First-principles data

[binary-encounter-Bethe (BEB) theory on G0W0 levels//ωB97X-D3(BJ)] gaseous NF2, name: nitrogen difluoride (remark: not checked against measurements): 200 eV total electron ionisation (EI) cross-section = 3.72 Å², 500 eV total electron ionisation (EI) cross-section = 2.49 Å², 1000 eV total electron ionisation (EI) cross-section = 1.59 Å²
[binary-encounter-Bethe (BEB) theory on G0W0 levels//ωB97X-D3(BJ)] gaseous NH, name: imidogen (remark: not checked against measurements): 200 eV total electron ionisation (EI) cross-section = 1.78 Å², 500 eV total electron ionisation (EI) cross-section = 1.08 Å², 1000 eV total electron ionisation (EI) cross-section = 0.664 Å²
[binary-encounter-Bethe (BEB) theory on G0W0 levels//ωB97X-D3(BJ)] gaseous AlF2Cl, name: chlorodifluoroaluminium (remark: not checked against measurements): 200 eV total electron ionisation (EI) cross-section = 6.35 Å², 500 eV total electron ionisation (EI) cross-section = 3.93 Å², 1000 eV total electron ionisation (EI) cross-section = 2.44 Å²
[binary-encounter-Bethe (BEB) theory on G0W0 levels//ωB97X-D3(BJ)] gaseous PdF3, name: palladium trifluoride (remark: not checked against measurements): 200 eV total electron ionisation (EI) cross-section = 7.91 Å², 500 eV total electron ionisation (EI) cross-section = 5.24 Å², 1000 eV total electron ionisation (EI) cross-section = 3.34 Å²